Calculated properties

Formula & Symmetry & Case & measured & Method & Remark & Result \\
\hline
hexagonal InTe & P6_3/mmc & free-standing 2D crystal, 1 ML & - & r2SCAN meta-GGA & - & EA 3.76 eV \\
BiSbTe3 & - & neutral Te-on-Bi antisite (Te_Bi) in a sheet, 20 atoms/cell & - & DFT-LDA & - & calculated widest band gap in the vicinity of the Fermi level 0.262 eV; calculated energy gap between occupied and unoccupied states 0.000 eV \\
trigonal SnO2(0001) slab & P3_221 & d_slab = 6.4 Å & SnO2 (P42/mnm): band gap = 3.7 eV (n-type) & HSE06@PBE & - & calculated direct band gap 2.952 eV \\
La3CuGeSe7 & P63 & - & a = 10.725 Å (hexagonal) & DFT (PBE) & - & cell parameter a 10.80 angstrom; unit-cell parameter c 6.207 angstrom \\
orthorhombic Zn3SeTe2 & Cmc2_1 & neutral Te-on-Se antisite (Te_Se), 24-atom host supercell, chemical potentials taken from the elemental phases & - & DFT (PBE) & - & energy of formation 0.51 eV \\
α-GeTe & - & Al substituting for Ge (Al_Ge), 1 of 16 replaced & - & DFT (PBEsol) & - & cell parameter a 4.144 angstrom; unit-cell parameter c 10.39 angstrom; mean distance between the dopant and its 3 nearest neighbours 2.825 angstrom; ΔV_atom/V_atom -0.964 % \\
triclinic Ti2ZrHf3N6 & P-1 & neutral N-site vacancy (V_N) (next to 3 Hf, 1 Ti and 2 Zr), 24 atoms/cell & - & DFT (PBEsol) & - & electronic density of states near the Fermi level (within about 0.4 eV) 0.372 states/eV per atom \\
monoclinic ordered Sn0.5Ge0.5Si4C & Cm & - & - & DFT (PBE) & - & enthalpy of formation 0.33 eV atom⁻¹ \\
frohbergite (FeTe2) & - & (010) slab, d_slab = 9.2 Å & - & DFT (PBEsol) & doubtful & vacuum work function 4.76 eV \\
monoclinic ordered Zr0.5Ti0.5O2(010) slab & Pc & d_slab = 15.0 Å & - & DFT (PBE) & - & mean nearest-neighbour distance 1.905 angstrom; separation of the film's two opposite outermost atomic planes 14.42 angstrom; min. internuclear distance 1.781 angstrom \\
TiAl2 & Cmmm & (010) surface, 12.0 Å film & - & SevenNet-l3i5 (machine-learned potential) & - & surface energy σ 1.45 J/m² \\
PdNiSi2 & Pmn21 & (010) surface, 10.7 Å film & - & WC & - & electronic density of states near the Fermi level (within about 0.2 eV) 0.323 states/eV per atom \\
monoclinic Bi3SbS2Te4 & Cm & - & - & PET-OMat-S (machine-learned potential) & doubtful: it relaxed to a cell whose proportions differ from the given one's by over 8% & incompressibility 12 GPa \\
trigonal ordered Ga0.5Al0.5Sb(11-20) slab & P3m1 & d_slab = 6.5 Å & - & DFT (PBE) & doubtful: it includes the strain energy of another functional's geometry & surface energy σ 0.45 J/m² \\
rhombohedral ordered Sn0.5Ge0.5Sb(11-20) slab & R3m & d_slab = 7.3 Å & - & DFT (PBEsol) & - & surface energy σ 0.34 J/m² \\
rhombohedral WSTe & R3m & - & - & PET-OMAD-S+D3(BJ) (machine-learned potential) & - & volume per atom 19.4 Å^3/atom \\
tetragonal LaC2(001) slab & - & d_slab = 16.3 Å & - & r2SCAN meta-GGA & - & vacuum work function 3.90 eV \\
HgInGaTe4 & I-4 & - & - & WC & - & enthalpy of formation -0.27 eV atom⁻¹ \\
orthorhombic Mo3PtTe8 & Pmm2 & - & - & DFT (PBE) & doubtful: it includes the strain energy of another functional's geometry & enthalpy of formation -0.17 eV atom⁻¹ \\
tetragonal ScYN2(110) slab & P4/mmm & d_slab = 4.7 Å & - & SevenNet-0+D3(BJ) (machine-learned potential) & - & surface energy σ 1.30 J/m² \\
InGa2Al2Sb2As3 & Cm & - & - & SevenNet-l3i5 (machine-learned potential) & - & incompressibility 52 GPa \\
triclinic ordered Si0.75Ge2.25N4 & P1 & Sn substituting for Ge (Sn_Ge) (site 2 of 9), 1 of 9 replaced & - & SevenNet-l3i5 (machine-learned potential) & - & energy of substitution 1.28 eV \\
orthorhombic ordered CuCl0.5Br0.5 & Pmc2_1 & - & - & SevenNet-0 (machine-learned potential) & - & lowest Γ-point phonon frequency excluding acoustic modes (imaginary reported as negative) 37.28 cm-1 \\
epsilon-TiO(10-10) slab & - & d_slab = 11.4 Å & TiO (phase not stated): work function = 4.7 eV (photoemission spectroscopy) & DFT (PBE) & - & vacuum work function 3.67 eV \\
Ga2Al2SbAs3 & R3m & - & - & PET-OMat-S (machine-learned potential) & - & enthalpy of formation -0.33 eV atom⁻¹ \\
orthorhombic W6Ta(010) slab & Fmmm & d_slab = 9.0 Å & - & SevenNet-0 (machine-learned potential) & - & surface energy σ 3.11 J/m² \\
trigonal BiSrSbO6 & P312 & - & - & SevenNet-l3i5 (machine-learned potential) & - & volume per atom 16.0 Å^3/atom \\
orthorhombic ordered Hf0.5Ti0.5N & Pmmn & - & - & DFT (PBE) & - & enthalpy of formation -1.91 eV atom⁻¹ \\
tetragonal WGeSi(100) slab & I4mm & d_slab = 11.4 Å & - & DFT (PBEsol) & - & vacuum work function 4.95 eV \\
rhombohedral ordered Ga0.5Al0.5P0.5Sb0.5(11-20) slab & R3m & d_slab = 8.2 Å & - & DFT (PBEsol) & - & EA 4.29 eV \\
cubic AgBa2Sb(110) slab & Fm-3m & d_slab = 8.7 Å & - & DFT (PBE) & - & IP 2.81 eV \\
monoclinic ZrO2 & - & neutral Zr-site vacancy (V_Zr), 24 atoms/cell & - & MS2 & - & net spin magnetisation per cell 4 μB; largest single-site spin moment (m_max) 0.471 μB \\